We ran r2SCAN on Ga-doped Si (10^20 cm⁻³) grown at 700 °C and found that its base-10 logarithm of the hole concentration per cm³ is 20.00, its acceptor level above the valence band maximum is 0.0398 eV and its dopant supersaturation is 0.133 eV.